First-principles data

According to RPBE//rev-vdW-DF2, the H-transfer step from adsorbed SiH2OH to the Ru(10-11) surface, SiH2OH* → SiHOH* + H* has a barrier height from the adsorbed reactant to the transition state of 0.01 eV. According to DFT-PBEsol, the band of the rock of CH3 bonded to Si (the 3rd highest in wavenumber of 3 such; one mode per cell) at the reacting site after the step SiHMe3 → SiMe3* + H* on Ir(111) with no preadsorbed species (supercell cross-section 1.0 nm²) (remark: not checked against measurements; the product may have lower forms) has an infrared band strength per cell for out-of-plane polarisation of 0.0 km/mol. At the r²SCAN+rVV10 level, the short-circuited ZrB2(0001)/Pca2_1-ZrO2(001)/ZrB2(0001) heterostructure with each electrode terminated by its Zr plane (8-cation-layer film, ZrB2 (AlB2 structure) strained to the film lattice, abrupt monodomain model, polarization referenced to the cubic fluorite phase and pointing from the first layer to the last) (remark: not checked against measurements; the film became distorted at an interface) shows an average cation Bader charge in cation layer 7 of 2.46 e and an average cation Bader charge in cation layer 8 of 2.12 e. According to hybrid DFT (HSE06), O-site N near the a-HfO2/a-InGa3Zn2O8 interface (d = 1.5 Å from interface 1 into a-InGa3Zn2O8, first shell 2 Ga / 1 Hf) (remark: one site in one model; the glass itself may hold the carrier; includes a wider rearrangement of the stack; not converged with the cell's size; its depth differs with its charge; this method missed its lab check) has a Fermi level above the amorphous InGa3Zn2O8 VBM at which charge states +5 and +4 have equal formation energy of 2.48 eV, an Ec − E(+5/+4), amorphous InGa3Zn2O8 of 0.38 eV, a Fermi level above the amorphous HfO2 VBM at which charge states +5 and +4 have equal formation energy of 1.96 eV and an Ec − E(+5/+4), amorphous HfO2 of 3.59 eV. According to RPBE ΔSCF on r²SCAN+rVV10 geometries, a surface W atom (bonded to H and 10 W, and to C of the adsorbate; level with the adsorbate-free surface's top heavy atom; one of 4 alike) beside the adsorbed product of the step ZnEt* → Zn* + Et* (earlier: ZnEt2 dissociates at its bond to Et) on bare W(110) (coverage 0.88 per nm²) (remark: its lab check passed, but had no case like this; the product may have lower forms) has an EB(W 4f7/2) (EF = 0, calibrated to one experimental line) of 31.23 eV and a ΔBE(W 4f7/2) vs. the substrate peak of -0.16 eV. According to DFT (r2SCAN), Nb on C's site in C (space group Fd-3m) (net spin 1 μB at charge 0 and 2 μB at charge -1) (remark: such values missed their lab check) has an E_rel (q = 0, from the q = -1 geometry) of 0.05 eV, a Huang–Rhys factor S for relaxation in charge state 0 from the geometry of charge state -1 of 0.65, an effective phonon energy at charge 0, 0/-1 configuration coordinate of 70 meV, an E_rel (q = -1, from the q = 0 geometry) of 0.05 eV, a Huang–Rhys factor S for relaxation in charge state -1 from the geometry of charge state 0 of 0.69 and an effective phonon energy at charge -1, 0/-1 configuration coordinate of 75 meV. At the hybrid DFT (HSE06) level, Be_Ge in diamond-cubic Ge (space group Fd-3m, no. 227) (global-minimum configuration found for each charge state) shows an isotropic elastic dipole in charge state -2 with the Fermi level at the VBM (positive for lattice expansion) of -4.4 eV. According to HSE06 ΔSCF, an N atom (bonded to 4 Ga at 1.92 to 1.97 Å; 3.2 Å from the defect's centre; 4.2 Å into the GaN from the interface at the Ga face (0001) of GaN) at an N vacancy (charge -1; 4.2 Å into the GaN from the interface at the Ga face (0001) of GaN) in a stack of epitaxial Al0.25Ga0.75N on GaN(0001) with no misfit strain relaxation (remark: atoms' shifts narrowly missed their lab check; one small model of the interface; the alloy is an ordered stand-in) has a ΔBE(N 1s) vs. the interior average of defect-free GaN of -0.60 eV. According to rev-vdW-DF2 on r²SCAN+rVV10 geometries, one Ca atom on suspended single-layer 1T-TiS2 with a closest-spaced pair of V_S, one per face (remark: the same calculation in r2SCAN+rVV10 missed its lab check; includes a lasting relaxation of the sheet; the empty opening is metastable) has a −ΔE_ads at the most stable site, relative to the free atom of 4.20 eV and a relative energy of the deepest site (zero: adatom on pristine sheet) of 0.41 eV. According to DFT-PBEsol, substitutional W on a Ti site at the C54 TiSi2(001)/bcc Ta(110) coincidence interface (1.18 nm²/solute atom, surface cells 6:15, twist θ = 10.7°, ε(Ta) = 1.6% and 0.2%, a < b < c) (remark: the same calculation in r2SCAN missed its lab check; an idealized interface, with no sites tried inside the Ta; the conductor would break within itself first) has a ΔW_sep per solute atom (Rice-Wang), solute on the TiSi2 fracture surface, negative for embrittlement of 0.21 eV. According to harmonic transition-state theory on optB88-vdW//rev-vdW-DF2, SiCl4(a) → SiCl3(a) + Cl(a) on Si-terminated TaSi2(10-12) predosed to a coverage of 6.5 I atoms/nm² (cell cross-section 1.53 nm^2) (remark: the same calculation in rev-vdW-DF2 missed its lab check on clean surfaces' barriers; the barrier may be too high, as the path starts above the reactants' lowest state; the surface itself rearranges; the layer rearranges into a higher form than its reference, and a lower one may exist; the search may have missed a lower arrangement of the layer; DFT didn't follow the whole path; may be too fast, as any rise to the separated fragments isn't counted) has a decadic logarithm of the reactive sticking coefficient at 300 °C in the absence of blocking by the layer of -26.3. At the DFT (r2SCAN) level, the metal atom (of those within 4 Å) whose 1s level changes most at interstitial H (charge +1) in amorphous Ga2O3 (a-Ga2O3) (remark: such values missed their lab check; a learned potential made the glass; some sites include a lasting rearrangement of the glass) shows a ⁷¹Ga nuclear quadrupole coupling constant C_Q (mean absolute value, 31 sites with Ga in that position) of 17.6 MHz, a magnitude of the weakest ⁷¹Ga NMR quadrupolar coupling C_Q among 31 such Ga sites of 5.8 MHz, a greatest absolute value of e²qQ/h (C_Q) for ⁷¹Ga among 31 such sites occupied by gallium of 32.3 MHz, a standard deviation (1σ) of the magnitude of the ⁷¹Ga quadrupolar coupling constant C_Q over 31 sites where that atom is Ga of 7.2 MHz, an average magnitude of ⁷¹Ga C_Q in GaO_4 environments (14 sites) of 21.1 MHz and an average magnitude of ⁷¹Ga C_Q in GaO_5 environments (14 sites) of 15.8 MHz.